formula, symmetry, functional, formation energy [eV atom⁻¹]
Hf5CN4, "I4/m, #87", PET-OMAD-S (machine-learned potential), -1.8